{"compound": "HfCo6Si6", "space_group": "#191", "method": "hybrid DFT (HSE06)", "density of states within about 0.4 eV of the Fermi energy [states/eV per atom]": 0.319}
{"compound": "HfZr5C5", "space_group": "#2", "system": "Va_Zr[0] center (site 3 of 3), supercell of 33 atoms", "method": "hybrid DFT (HSE06)", "density of states within about 0.4 eV of the Fermi energy [states/eV per atom]": 0.195}
{"compound": "WFe4Zn", "space_group": "F-43m", "system": "Au substituting for Fe, 1 in 16", "method": "MVS", "density of states within about 0.4 eV of the Fermi energy [states/eV per atom]": 0.622, "spin polarization near the Fermi level [%]": -4.85, "cell spin magnetic moment [μB]": 33.04, "maximum local spin moment [μB]": 2.642}
{"compound": "hexagonal BaFeO3", "system": "Ag_Fe center (site 1 of 2), 1-in-6 replacement", "method": "hybrid DFT (HSE06)", "density of states within about 0.4 eV of the Fermi energy [states/eV per atom]": 0.002, "cell spin magnetic moment [μB]": 17, "maximum local spin moment [μB]": 4.094}
{"compound": "LaRuSi2", "space_group": "P21/m", "method": "mBEEF", "density of states within about 0.4 eV of the Fermi energy [states/eV per atom]": 0.394}
{"compound": "CaIr2Sn2", "space_group": "#67", "method": "vdW-DF3-opt2", "density of states within about 0.4 eV of the Fermi energy [states/eV per atom]": 0.482}
{"compound": "HfNi2Si2", "space_group": "#139", "system": "Cu_Ni center, 25% Cu doping", "method": "hybrid DFT (HSE06)", "density of states within about 0.4 eV of the Fermi energy [states/eV per atom]": 0.298}
{"compound": "Ce4Rh12Si", "space_group": "#229", "system": "Rh_Ce[0] center, supercell of 34 atoms", "method": "MVS", "density of states within about 0.4 eV of the Fermi energy [states/eV per atom]": 1.032}
{"compound": "ZrIrP", "space_group": "#157", "system": "Ru_Ir center, 1-in-9 replacement", "method": "HLE17", "density of states within about 0.4 eV of the Fermi energy [states/eV per atom]": 0.555}
{"compound": "RuIrO4", "space_group": "#109", "method": "DFT (r2SCAN)", "density of states within about 0.4 eV of the Fermi energy [states/eV per atom]": 0.457, "shear modulus (VRH average) [GPa]": 107.9, "E_Hill [GPa]": 288.2, "energy relative to the composition-weighted average of RuO2 and IrO2 in their P42/mnm forms [meV atom⁻¹]": -12.78, "Poisson's ratio from the Hill-averaged bulk and shear moduli": 0.336, "longitudinal wave velocity of the polycrystalline aggregate [km/s]": 6.810}
{"compound": "SrPdAgGe2", "space_group": "#119", "system": "Co_Pd center, 1-in-5 replacement", "method": "r²SCAN+rVV10", "density of states within about 0.4 eV of the Fermi energy [states/eV per atom]": 0.429, "spin polarization near the Fermi level [%]": -4.76, "cell spin magnetic moment [μB]": 1.756, "maximum local spin moment [μB]": 1.851}
{"compound": "Sc6ZnAl5", "space_group": "#65", "system": "Va_Al[0] center (site 3 of 3), supercell of 36 atoms", "method": "HISS", "density of states within about 0.4 eV of the Fermi energy [states/eV per atom]": 0.395}
{"compound": "VMo11", "space_group": "Immm", "method": "hybrid DFT (HSE06)", "density of states within about 0.4 eV of the Fermi energy [states/eV per atom]": 0.432}
{"compound": "WMo2Cr", "space_group": "#99", "system": "Re_W center, 1-in-8 replacement", "method": "hybrid DFT (HSE06)", "density of states within about 0.4 eV of the Fermi energy [states/eV per atom]": 0.405}
{"compound": "Sc2ZrAlC", "space_group": "#123", "system": "Va_Zr[0] center, supercell of 30 atoms", "method": "rMS-RPBEl", "density of states within about 0.4 eV of the Fermi energy [states/eV per atom]": 0.358}
{"compound": "MgYRh", "space_group": "#62", "method": "DFT (r2SCAN)", "density of states within about 0.4 eV of the Fermi energy [states/eV per atom]": 0.491}
{"compound": "Sn3Se4", "system": "2D sheet", "method": "DFT (LDA)", "density of states within about 0.4 eV of the Fermi energy [states/eV per atom]": 0.487}
{"compound": "Sc3PdGa2", "space_group": "#123", "method": "rev-vdW-DF2", "density of states within about 0.4 eV of the Fermi energy [states/eV per atom]": 0.612}
{"compound": "Ba2RuZnN", "space_group": "P4/mmm", "system": "O substituting for N, 1 in 6", "method": "DFT (PBEsol)", "density of states within about 0.4 eV of the Fermi energy [states/eV per atom]": 0.523}
{"compound": "L12 PtNi3", "space_group": "Pm-3m", "system": "Fe substituting for Ni, 1 in 24", "method": "r²SCAN+rVV10", "density of states within about 0.4 eV of the Fermi energy [states/eV per atom]": 1.065, "spin polarization near the Fermi level [%]": -70.69, "cell spin magnetic moment [μB]": 25.4, "maximum local spin moment [μB]": 3.282}
{"compound": "CsCl-type VRu", "system": "Hf_Ru center, 6.25% Hf doping", "method": "HISS", "density of states within about 0.4 eV of the Fermi energy [states/eV per atom]": 0.599}
{"compound": "In5AlN5As", "space_group": "#1", "method": "DFT (LDA)", "density of states within about 0.4 eV of the Fermi energy [states/eV per atom]": 0.070}
{"compound": "WVS4", "space_group": "P-6m2", "method": "DFT (PBEsol)", "density of states within about 0.4 eV of the Fermi energy [states/eV per atom]": 0.304, "spin polarization near the Fermi level [%]": -18.63, "maximum local spin moment [μB]": 0.804}
{"compound": "TaPd9Ga2", "space_group": "P4/mmm", "method": "hybrid DFT (HSE06)", "density of states within about 0.4 eV of the Fermi energy [states/eV per atom]": 0.260}